compound  symmetry  theory  result
α-osmium tetraphosphide  -  r²SCAN  Os RMS displacement per axis at 0 K 0.025 Å; P RMS displacement per axis at 0 K 0.041 Å
zircon-type ScPO4  I41/amd  r²SCAN  Sc RMS displacement per axis at 0 K 0.040 Å; P RMS displacement per axis at 0 K 0.037 Å; O RMS displacement per axis at 0 K 0.054 Å
ZnFe(PO4)2  P21/m  r²SCAN+U  Zn RMS displacement per axis at 0 K 0.045 Å; Fe RMS displacement per axis at 0 K 0.041 Å; P RMS displacement per axis at 0 K 0.042 Å; O RMS displacement per axis at 0 K 0.059 Å
SiAsTe$_{3}$  R$\bar{3}$  r²SCAN+rVV10  Si RMS displacement per axis at 0 K 0.053 Å; As RMS displacement per axis at 0 K 0.052 Å; Te RMS displacement per axis at 0 K 0.042 Å
Y$_{4}$N$_{2}$Se$_{2}$S  C2/m  r²SCAN  Y RMS displacement per axis at 0 K 0.037 Å; N RMS displacement per axis at 0 K 0.055 Å; Se RMS displacement per axis at 0 K 0.043 Å; S RMS displacement per axis at 0 K 0.049 Å
barium yttrium oxide (BaY$_{2}$O$_{4}$)  Fd$\bar{3}$m  r²SCAN  Ba RMS displacement per axis at 0 K 0.036 Å; Y RMS displacement per axis at 0 K 0.036 Å; O RMS displacement per axis at 0 K 0.058 Å
delafossite CuAlO2  R-3m  r²SCAN  Cu RMS displacement per axis at 0 K 0.045 Å; Al RMS displacement per axis at 0 K 0.042 Å; O RMS displacement per axis at 0 K 0.048 Å
NiGeTeO$_{6}$  P$\bar{3}$1c  r²SCAN+U  Ni RMS displacement per axis at 0 K 0.041 Å; Ge RMS displacement per axis at 0 K 0.033 Å; Te RMS displacement per axis at 0 K 0.028 Å; O RMS displacement per axis at 0 K 0.050 Å
SrSnTeO$_{6}$  P312  r²SCAN  Sr RMS displacement per axis at 0 K 0.041 Å; Sn RMS displacement per axis at 0 K 0.032 Å; Te RMS displacement per axis at 0 K 0.030 Å; O RMS displacement per axis at 0 K 0.056 Å
calcium monophosphide (CaP)  P$\bar{6}$2m  r²SCAN  Ca RMS displacement per axis at 0 K 0.051 Å; P RMS displacement per axis at 0 K 0.052 Å
CaGeF$_{6}$  R$\bar{3}$  r²SCAN  Ca RMS displacement per axis at 0 K 0.051 Å; Ge RMS displacement per axis at 0 K 0.040 Å; F RMS displacement per axis at 0 K 0.069 Å
SrSc3(BO3)4  R32  r²SCAN  Sr RMS displacement per axis at 0 K 0.044 Å; Sc RMS displacement per axis at 0 K 0.044 Å; B RMS displacement per axis at 0 K 0.054 Å; O RMS displacement per axis at 0 K 0.060 Å
yttrium manganese sulfide Y$_{2}$MnS$_{4}$  Fd$\bar{3}$m  r²SCAN  Y RMS displacement per axis at 0 K 0.041 Å; Mn RMS displacement per axis at 0 K 0.049 Å; S RMS displacement per axis at 0 K 0.052 Å
barium magnesium silicide Ba$_{2}$Mg$_{3}$Si$_{4}$  C2/m  r²SCAN  Ba RMS displacement per axis at 0 K 0.038 Å; Mg RMS displacement per axis at 0 K 0.059 Å; Si RMS displacement per axis at 0 K 0.054 Å
NiSiSe$_{3}$  C2/m  r²SCAN+rVV10  Ni RMS displacement per axis at 0 K 0.045 Å; Si RMS displacement per axis at 0 K 0.050 Å; Se RMS displacement per axis at 0 K 0.045 Å
zirconium tantalum carbide ZrTaC$_{2}$  R$\bar{3}$m  r²SCAN  Zr RMS displacement per axis at 0 K 0.031 Å; Ta RMS displacement per axis at 0 K 0.027 Å; C RMS displacement per axis at 0 K 0.050 Å